We ran r²SCAN on monoclinic ScRhO₃ (space group No. 14) and found that its C46 is 4.8 GPa.
We ran r²SCAN on cubic YbAc₂Mg (space group No. 225) and found that its E_form is -0.07 eV per atom.
When Sr4Pd3Pt (space group Pmm2) is calculated with r²SCAN, the distance between nearest palladium atoms is 2.76 Å, the first-neighbor distance r(Pd–Pt) is 2.78 Å, the first-neighbor distance r(Sr–Pt) is 3.16 Å and the first-neighbor distance r(Sr–Pd) is 3.17 Å.
When monoclinic CsRbZrO₃ (space group No. 15) is calculated with r²SCAN, the valence-band separation Ev1 − Ev2 is 0.10 eV.
When trigonal KLi₂LaSb₂ (space group No. 164) is calculated with r2SCAN+SOC, the energy separation between the VBM and the split-off band is 0.56 eV, the energy separation of the spin-split valence bands is 0.00 meV, the VB spin-splitting coefficient α is 0.00 eV Å, the CB spin splitting is 0.00 meV and the spin-splitting coefficient α for conduction electrons is 0.00 eV Å.
We ran r²SCAN on tetragonal Mo₂MnSnN (space group No. 123) and found that its DOS at the Fermi level (SOC included) is 0.57 per eV per atom.
When TbPd2Si (space group Pnma) is calculated with r²SCAN, the CIE 1976 lightness is 78, the a* is -1, the colour coordinate b* is 7 and the CIELAB chroma C* is 7.
When Sr3Ir2Zn4 (space group C2/m) is calculated with r²SCAN, the reflectivity for light of wavelength 450 nm is 53 %, the reflectivity for light of wavelength 550 nm is 53 %, the reflectivity for light of wavelength 633 nm is 53 % and the reflectivity for light of wavelength 650 nm is 54 %.
We ran r2SCAN+U on RaLaCuO2(BO3) (space group P4bm) and found that its number of 5d electrons per lanthanum atom in filled states is 1.2, its DOS-weighted average of E − E_VBM over occupied La 5d states is -2.98 eV, its number of 4f electrons per lanthanum atom in filled states is 0.2, its DOS-weighted average of E − E_VBM over occupied La 4f states is -1.88 eV, its number of 3d electrons per copper atom in filled states is 9.2 and its DOS-weighted average of E − E_VBM over occupied Cu 3d states is -3.55 eV.
When orthorhombic CuSc₂InS₄ (space group No. 63) is calculated with r²SCAN, the valence-band separation Ev1 − Ev2 is 0.26 eV.
When orthorhombic LaAl₂AmO₆ (space group No. 44) is calculated with HSE, the calculated energy gap is 2.65 eV.
When rhombohedral LaB₂C (space group No. 166) is calculated with r²SCAN, the cell volume per atom is 13.0 Å^3/atom.
We ran r²SCAN on cubic K₄Np₃MoO₁₂ (space group No. 229) and found that its E_hull is 80 meV atom⁻¹, its atomization energy per atom is 5.59 eV per atom, its crystallographic density Dx is 6.39 g/cm3 and its spin-orbit-corrected formation energy per atom is -2.797 eV per atom.
We ran HSE on monoclinic Tl₃ScSb₂Se₆ (space group No. 12) and found that its calculated min. direct gap is 1.17 eV, its calculated band gap with SOC is 0.81 eV and its calculated minimum direct band gap with spin-orbit coupling is 0.99 eV.
When Zr5Zn3 (space group Cmmm) is calculated with r²SCAN, the width of the energy range where the principal components of Re ε differ in sign is 0.00 eV and the interband ε2 averaged over 800–2500 nm is 48.
When monoclinic Rb₃PbF₇ (space group No. 8) is calculated with r²SCAN, the calculated minimum direct band gap with spin-orbit coupling is 3.67 eV.